DFT results

tetragonal SrCaAlTaO6 (space group No. 82) / r²SCAN / mass per unit volume: 6.25 g/cc / crystal binding energy relative to isolated atoms: 6.60 eV/atom
MoO3-II (space group P21/m) / optB86b-vdW / mass per unit volume: 4.68 g/cc / decomposition energy ΔEd (compound minus competing phases): 24 meV per atom [expt.: MoO3 (orthorhombic, Pnma): density = 4.692 g/cm³]
Sc2Zr3H4S2 (space group I4/mmm) / r²SCAN / mass per unit volume: 4.68 g/cc / decomposition energy ΔEd (compound minus competing phases): 103 meV per atom / crystal binding energy relative to isolated atoms: 4.69 eV/atom / total DOS at the Fermi energy: 0.54 per eV per atom
rhombohedral Ag24(CO4)(AsO4)6(SO4) (space group No. 146) / HSE / mass per unit volume: 6.41 g/cc / decomposition energy ΔEd (compound minus competing phases): 30 meV per atom